Crystal; Space group; System; Method; Remark; m_e* [m₀]
BeLi₂SiTe₄; P1; -; HSE; -; 0.51
Sb₂STe₂; R3̄m; -; vdW-DF2; doubtful: the gap is so narrow that the bands may be inverted; 0.08
ScGeNO2; I212121; on the lattice of ScHfNO2; TM; -; 0.39
Sn₂SiGeO₈; Pmma; -; N12; -; 0.26
GaHgCsF₆; P312; +1.5% shear strain between [11-20] and [1-100]; r²SCAN; -; 0.79
Cu₇InO₄; C2/m; -; AM05; -; 0.19
SrLa2S2F4; I4/mmm; -; GGA-PBEsol; -; 0.53
BiCaSbB₂O₇; R3; -; r²SCAN; -; 0.58
SnO; Pmn2₁; +1.8% shear strain between [001] and [010]; r²SCAN+D3(BJ); doubtful: the differences between the cells may be largely numerical noise or rounding; 0.35
double perovskite YBa₂SbO₆; -; +4.5% shear strain between [110] and [001]; mBJ; doubtful; 0.53
C₂H₄N₂O₂; P2₁/c; at 1.5 GPa; rVV10; -; 1.21
La₂Te₂S; R3̄m; -1.5% biaxial strain in the (0001) plane; r²SCAN+D3(BJ); -; 0.52
C4H20B4Cl2N2O6; P-1; at 3 GPa; rev-vdW-DF2; doubtful; 8.42
Cd₂SrF₆; C2/m; -; GGA-PBEsol; -; 0.57
RhSrNaF₆; P312; +2.4% biaxial strain in the (0001) plane, other dimensions held; GGA-PBEsol; doubtful; 4.59
Sr2SI2; P-3m1; -; rev-vdW-DF2; -; 0.59